DFT-HSE06 predicts that H on N's site in wurtzite AlN (space group P63mc) (remark: the host's gap may be too narrow) has a transition level above valence band (+2/0) of 3.17 eV, a transition level below conduction band (+2/0) of 2.43 eV, a transition level above valence band (0/-1) of 4.85 eV, a transition level below conduction band (0/-1) of 0.75 eV, a transition level above valence band (-1/-2) of 5.18 eV and a transition level below conduction band (-1/-2) of 0.42 eV.
transition-state theory on r2SCAN-D4//PBE0-D3(BJ) gives the gas-phase reaction PH2(NHMe) → PH + MeNH2 (remark: not checked against measurements; the products need a change of spin) a log10 of the high-pressure rate constant in s⁻¹ (200 °C) of -11.0, a log10 of the high-pressure rate constant in s⁻¹ (300 °C) of -6.8 and a log10 of the high-pressure rate constant in s⁻¹ (400 °C) of -3.8.
CCSD(T)//PBE0-D3(BJ) gives the gas-phase reaction Mo(PhEt)2 → Mo(PhEt) + PhEt (PhEt: ethylbenzene) (remark: not checked against measurements) a reaction enthalpy at 298 K of 380.4 kJ/mol.
DFT-HSE06 gives a C-for-O substitution in α-Al2O3 (charge 0, spin 1, about C2 symmetry, nucleus: O with 4 Al at 1.86 to 1.95 Å, 2.91 Å from the atom with the most spin, mean of 2 alike) a principal ¹⁷O hyperfine value (smallest in size) of -1.59 MHz, a principal ¹⁷O hyperfine value (middle in size) of -1.64 MHz, a principal ¹⁷O hyperfine value (largest in size) of -5.55 MHz and a core-polarization part of the isotropic ¹⁷O hyperfine coupling of 0.78 MHz.
harmonic transition-state theory on optB88-vdW//rev-vdW-DF2 predicts that the reaction CH3N* → CH3* + N* on Al/Ni-terminated NiAl(110) (remark: the same calculation in rev-vdW-DF2 missed its lab check on barriers) has a log10 of the forward rate constant in s⁻¹ (200 °C) of -6.8, a log10 of the forward rate constant in s⁻¹ (300 °C) of -3.2, a log10 of the forward rate constant in s⁻¹ (400 °C) of -0.7 and a log10 of the backward rate constant in s⁻¹ (300 °C, per site at unit coverages) of 2.1.
ωB97M-V/C-PCM//B3LYP-D4 with no outer waters and a literature proton hydration energy gives the aqueous equilibrium C10H18N2O8²⁺ ⇌ C10H17N2O8⁺ + H⁺ (ligand, in any protonation state: ethylenediaminetetraacetate) (remark: the same calculation in ωB97M-V/SMD missed its lab check) a pKa at 25 °C of -6.7.
transition-state theory on HSE06-D3(BJ)//r2SCAN+rVV10 with a ωB97M-V cluster correction predicts that the reaction SbH3(g) → SbH2* + H* (dissociative adsorption) at the two atoms of one dimer (bare Si and bare Si) on otherwise H-passivated Si(001)-2×1 surface (2.36 nm² cell) (remark: r2SCAN+rVV10 missed its lab check on barriers) has a log10 of the rate of crossing the barrier in s⁻¹ (from the gas at 1 Torr, per free site, 400 °C) of 4.2, a log10 of the rate of crossing the barrier in s⁻¹ (from the gas at 1 Torr, per free site, 600 °C) of 3.9, a log10 of the rate of crossing the barrier in s⁻¹ (from the gas at 1 Torr, per free site, 800 °C) of 3.8, a log10 of the rate of crossing the barrier in s⁻¹ (from the gas at 1 Torr, per free site, 1000 °C) of 3.7, a log10 of the rate constant of crossing the barrier in s⁻¹ (from the adsorbed state, 400 °C) of 8.7 and a log10 of the rate constant of crossing the barrier in s⁻¹ (from the adsorbed state, 600 °C) of 9.7.
HSE06 on r2SCAN+rVV10 geometries predicts that monoclinic HfO2 (P21/c) alloyed with La and Mo at 6.25% and 3.12% of the metal sites, respectively (stress-free, one quasi-random Hf29La2MoO64 cell) (remark: not checked against measurements) has a highest filled level relative to the polar Pca21 phase's (aligned at the anions) of 0.02 eV and a lowest empty level relative to the polar Pca21 phase's (aligned at the anions) of -0.02 eV.
HSE06 ΔSCF on r2SCAN geometries predicts that an In atom (neighbours O at 2.05, 2.13, 2.14, 2.25, 2.36 and 2.41 Å; nearest metal Zn at 2.92 Å) in amorphous In-Zn-O with In:Zn = 1:1 (defect-free, quenched sample 1) (remark: not checked against measurements; a learned potential made the glass) has a core-level In 3d binding-energy shift (relative to its element's mean in the defect-free film) of -0.18 eV.
PBEsol (partly with r2SCAN force constants) + T-matrix and Boltzmann transport gives a Mo-for-B substitution in zinc-blende BAs (charge -1, no free-carrier scattering) (remark: the same calculation in r2SCAN missed its lab check on dopants that give free carriers; from a small supercell, whose images affect the defect strongly) a threshold defect concentration (lowering the lattice thermal conductivity at 300 K by 10%) of 4.9e+17 cm⁻³ and a threshold defect concentration (lowering the lattice thermal conductivity at 300 K by 50%) of 5.4e+18 cm⁻³.
HSE06 on r2SCAN+rVV10 geometries gives zinc blende Al0.67Sc0.33N with In on 8.33% of the cation sites (stress-free, one quasi-random Al28Sc16In4N48 cell) (remark: this method missed its lab check) a calculated band gap (counting any defect levels) of 3.99 eV.
r2SCAN+rVV10 predicts that O-deficient orthorhombic Pca2_1 Hf0.75Zr0.25O2 with uncompensated vacancies on 1.56% of the O sites (stress-free, one quasi-random Hf24Zr8O63 cell, uniform polarization reversal with oxygen crossing the cation planes, through Pbcm) has a mean travel of the anions relative to the cations of 0.691 Å and an effective charge of an anion over its travel of -2.04 e.
DFT-r2SCAN predicts that rock salt GaN with Ti on 12.5% of the cation sites and compensating vacancies on 4.17% of the cation sites (stress-free, one quasi-random Ga40Ti6N48 cell) (remark: the same calculation in r2SCAN+rVV10 missed its lab check) has an energy relative to the wurtzite phase of 682.0 meV per formula unit.
optB88-vdW//rev-vdW-DF2 gives adsorbed Al(CH3)F2 on Ru(0001) (remark: the same calculation in rev-vdW-DF2 missed its lab check on binding energies; some starts fell apart, so it may be short-lived) a harmonic free energy of adsorption at 10 Pa (200 °C) of -0.16 eV, a harmonic free energy of adsorption at 10 Pa (300 °C) of 0.10 eV and a harmonic free energy of adsorption at 10 Pa (400 °C) of 0.35 eV.
DFT-PBEsol gives the band of the torsion of OH bonded to Ge (one mode per cell) at the reacting site after the step O-H* + Hf(NMe2)4 → O-Hf(NMe2)3* + HNMe2 on (2×1)-reconstructed Ge(100) surface with each dimer capped by one OH and one H and all OH on the same side of the row (1.3 nm² cell) (remark: not checked against measurements; the product may have lower forms) an infrared intensity (per cell, field normal to the surface) of 0.1 km/mol.
r2SCAN+rVV10 gives B-substituted polar orthorhombic ZrO2 with B on 12.5% of cation sites and 3.12% of the O sites vacant to compensate it (stress-free, one quasi-random Zr28B4O62 cell) (remark: not checked against measurements; the polar phase is strongly distorted) a mean optical permittivity of 4.68.